Q: What does r2SCAN+rVV10 shifted to the HSE06 gap give for C9H9Cl2NO [P-1]?
A: The long-wavelength refractive index is 1.74, the ion-clamped dielectric constant is 3.04, the index of refraction at 589 nm is 1.79, the Δn(λ → ∞) is 0.328, the Δn at 589 nm is 0.373 and the ν_d is 24.

Task: estimate the r2SCAN shifted to the HSE06 gap + SOC result for RaPb4Se5 [Immm].
Answer: long-wavelength refractive index 3.81, ion-clamped dielectric constant 14.5, index of refraction at 589 nm 4.73, Δn(λ → ∞) 0.181, Δn at 589 nm 0.205 and direct-transition absorption onset at α = 1 × 10⁴ cm⁻¹ 0.95 eV

Q: What does r2SCAN shifted to the HSE06 gap give for monoclinic Ba2PuO5 [#15]?
A: The long-wavelength refractive index is 2.01, the ion-clamped dielectric constant is 4.04, the index of refraction at 589 nm is 2.07, the Δn(λ → ∞) is 0.067, the Δn at 589 nm is 0.038 and the direct-transition absorption onset at α = 1 × 10⁴ cm⁻¹ is 3.00 eV.

Task: estimate the r2SCAN+rVV10 shifted to the HSE06 gap result for cubic Fr2AuSbCl6 [#225].
Answer: long-wavelength refractive index 2.40, ion-clamped dielectric constant 5.74, index of refraction at 589 nm 3.18, direct-transition absorption onset at α = 1 × 10⁴ cm⁻¹ 2.29 eV, calculated blueshift of the absorption onset from the bandgap 1.35 eV and direct-transition absorption onset at α = 10 × 10⁴ cm⁻¹ 2.29 eV

Q: What does r2SCAN shifted to the HSE06 gap + SOC give for orthorhombic bismuth selenoiodide [#62]?
A: The long-wavelength refractive index is 3.33, the ion-clamped dielectric constant is 11.1, the index of refraction at 589 nm is 4.01, the Δn(λ → ∞) is 0.487, the Δn at 589 nm is 0.585 and the direct-transition absorption onset at α = 1 × 10⁴ cm⁻¹ is 1.47 eV.

Task: estimate the r2SCAN+U shifted to the HSE06 gap result for orthorhombic RbCaVF6 [#74].
Answer: long-wavelength refractive index 1.46, ion-clamped dielectric constant 2.14, index of refraction at 589 nm 1.47, Δn(λ → ∞) 0.047, Δn at 589 nm 0.050 and ν_d 77

Task: estimate the r2SCAN+rVV10 shifted to the HSE06 gap result for monoclinic C14H18Br2N2O2 [#14].
Answer: long-wavelength refractive index 1.75, ion-clamped dielectric constant 3.05, index of refraction at 589 nm 1.80, Δn(λ → ∞) 0.160, Δn at 589 nm 0.196 and ν_d 18

Q: What does r2SCAN+rVV10 shifted to the HSE06 gap give for orthorhombic C4H2O3 [#19]?
A: The long-wavelength refractive index is 1.67, the ion-clamped dielectric constant is 2.80, the index of refraction at 589 nm is 1.71, the Δn(λ → ∞) is 0.313, the Δn at 589 nm is 0.349 and the ν_d is 27.

Q: What does r2SCAN shifted to the HSE06 gap give for orthorhombic Na3Pm2(BO3)3 [#38]?
A: The long-wavelength refractive index is 1.71, the ion-clamped dielectric constant is 2.94, the index of refraction at 589 nm is 1.73, the Δn(λ → ∞) is 0.017, the Δn at 589 nm is 0.018 and the ν_d is 55.

Task: estimate the r2SCAN+U shifted to the HSE06 gap result for orthorhombic ZnScCrO4 [#74].
Answer: long-wavelength refractive index 2.00, ion-clamped dielectric constant 4.02, index of refraction at 589 nm 2.04, Δn(λ → ∞) 0.009, Δn at 589 nm 0.010 and ν_d 37

Q: What does r2SCAN shifted to the HSE06 gap give for SrPd2S4 [P21/m]?
A: The long-wavelength refractive index is 2.95, the ion-clamped dielectric constant is 8.69, the index of refraction at 589 nm is 3.73, the Δn(λ → ∞) is 0.100, the Δn at 589 nm is 0.269 and the direct-transition absorption onset at α = 1 × 10⁴ cm⁻¹ is 2.06 eV.

Task: estimate the r2SCAN+rVV10 shifted to the HSE06 gap result for CuSbS2 [Pnma].
Answer: long-wavelength refractive index 3.37, ion-clamped dielectric constant 11.4, index of refraction at 589 nm 4.56, Δn(λ → ∞) 0.143, Δn at 589 nm 0.779 and direct-transition absorption onset at α = 1 × 10⁴ cm⁻¹ 1.64 eV

Q: What does r2SCAN shifted to the HSE06 gap give for tetragonal Sr2TiO3F2 [#129]?
A: The long-wavelength refractive index is 1.82, the ion-clamped dielectric constant is 3.30, the index of refraction at 589 nm is 1.85, the Δn(λ → ∞) is 0.002, the Δn at 589 nm is 0.011 and the ν_d is 34.

Task: estimate the r2SCAN+rVV10 shifted to the HSE06 gap result for monoclinic C5H7NO5S [#14].
Answer: long-wavelength refractive index 1.61, ion-clamped dielectric constant 2.61, index of refraction at 589 nm 1.63, Δn(λ → ∞) 0.070, Δn at 589 nm 0.072 and ν_d 57

Task: estimate the r2SCAN shifted to the HSE06 gap result for KTl2Rh3F12 [R-3m].
Answer: long-wavelength refractive index 1.81, ion-clamped dielectric constant 3.28, index of refraction at 589 nm 1.87, Δn(λ → ∞) 0.012, Δn at 589 nm 0.040 and ν_d 16

Task: estimate the r2SCAN+rVV10 shifted to the HSE06 gap result for C24H20BCs [I-42m].
Answer: long-wavelength refractive index 1.75, ion-clamped dielectric constant 3.05, index of refraction at 589 nm 1.79, Δn(λ → ∞) 0.077, Δn at 589 nm 0.087 and ν_d 23